r²SCAN gives a neutral Si vacancy in FeB-type HfSi in Pnma (32-atom cell, Hf-rich) a defect formation energy of 0.97 eV. MACE-MPA-0 (machine-learned potential) gives a neutral missing oxygen atom (site 2 of 8) in ordered Mg0.125Zn0.875O in Pm, No. 6 (supercell size: 32 atoms, reference: pure elements) a defect formation energy of 4.77 eV. optB86b-vdW predicts that neutral interstitial tungsten in NbWSSe3 in P3m1, No. 156 (supercell size: 24 atoms, reference: pure elements) (remark: doubtful: it includes the strain energy of another functional's geometry) has a defect formation energy of 2.08 eV. GGA-PBEsol predicts that a neutral phosphorus-on-arsenic antisite defect (site 2 of 3) in GaAl5P3As3 in P3m1, No. 156 (supercell size: 48 atoms, reference: pure elements) (remark: doubtful: it includes the strain energy of another functional's geometry) has a defect formation energy of -0.29 eV. optB88-vdW predicts that a neutral Ta vacancy in a sheet of TaMoS4 (36-atom cell, from the pure elements) (remark: doubtful: it includes the strain energy of another functional's geometry) has a defect formation energy of 7.11 eV. WC predicts that neutral interstitial boron in Ti6CN5 in Cmmm, No. 65 (supercell size: 24 atoms, reference: pure elements) (remark: doubtful: it includes the strain energy of another functional's geometry) has a defect formation energy of 4.36 eV. r²SCAN predicts that a neutral missing cadmium atom (next to 4 S) in ordered CdS0.4Se0.4Te0.2 in I-4m2, No. 119 (supercell size: 30 atoms, reference: pure elements) has a defect formation energy of 4.29 eV. GGA-PBE predicts that a neutral iron-on-magnesium antisite defect in SrMg2FeH8 in P-3m1, No. 164 (supercell size: 36 atoms, reference: pure elements) has a defect formation energy of 2.45 eV. GGA-PBEsol gives a neutral missing lead atom in PbGe in F-43m, No. 216 (in the germanium-rich limit, using a cell of 32 atoms) a defect formation energy of 2.08 eV. r²SCAN predicts that a neutral cadmium-on-mercury antisite defect in ordered Cd0.25Hg0.25Zn0.5S in P3m1, No. 156 (supercell size: 32 atoms, reference: pure elements) (remark: doubtful: it includes the strain energy of another functional's geometry) has a defect formation energy of -1.24 eV. r2SCAN+D4 predicts that a neutral indium-on-gallium antisite defect in ordered In0.75Ga0.25P in P1, No. 1 (supercell size: 32 atoms, reference: pure elements) (remark: doubtful: it includes the strain energy of another functional's geometry) has a defect formation energy of 0.18 eV. SevenNet-0 (machine-learned potential) gives a neutral missing tellurium atom (next to 3 Sb) in ScGe2SbTe5 in P3m1, No. 156 (supercell size: 36 atoms, reference: pure elements) (remark: doubtful: it includes the strain energy of another functional's geometry) a defect formation energy of 1.19 eV. MACE-MPA-0 (machine-learned potential) gives neutral interstitial gallium in GaAl2As3 in P3m1, No. 156 (supercell size: 24 atoms, reference: pure elements) a defect formation energy of 2.13 eV. r2SCAN+D3(BJ) gives a neutral O interstitial in PdHf2 in Fm-3m (24-atom cell, Hf-rich) a defect formation energy of -3.48 eV. PBE+D3(BJ) gives a neutral sulfur-on-tin antisite defect in ZrSnS4 in P-3m1, No. 164 (supercell size: 24 atoms, reference: pure elements) a defect formation energy of 2.82 eV. GGA-PBEsol gives neutral interstitial hydrogen in NaOH (sodium hydroxide) in Pbcm, No. 57 (supercell size: 24 atoms, reference: pure elements) a defect formation energy of 2.30 eV.